Simulation summary

* orthorhombic silver niobium molybdenum sulfide (AgNbMoS4) (space group Cmcm): HSE06 hybrid DFT calculated smallest direct gap 1.16 eV
* monoclinic As2S15 (space group C2/c): HSE06 hybrid DFT calculated smallest direct gap 2.86 eV
* orthorhombic Mg2CdZn7Te2O16 (space group C222_1): HSE06 hybrid DFT calculated smallest direct gap 2.92 eV, calculated electronic band gap Eg with SOC included 2.92 eV, D_calc 5.84 g cm⁻³, decomposition energy (negative if stable) 38 meV/atom
* tetragonal magnesium indium niobium nitride (Mg2InNbN4) (space group I-42m): HSE06 hybrid DFT calculated smallest direct gap 3.48 eV, calculated electronic band gap Eg with SOC included 3.14 eV
* monoclinic Cs4CdSb4As10 (space group C2): HSE06 hybrid DFT calculated smallest direct gap 1.78 eV, calculated electronic band gap Eg with SOC included 1.59 eV
* BiFeCl4 (space group Pban): HSE06 hybrid DFT calculated smallest direct gap 3.11 eV
* trigonal iron gallium sulfide (Fe2Ga2S5) (space group P-3m1): HSE06 hybrid DFT calculated smallest direct gap 2.08 eV
* BeSiSb2 (space group I-42d): r2SCAN meta-GGA calculated smallest direct gap 1.05 eV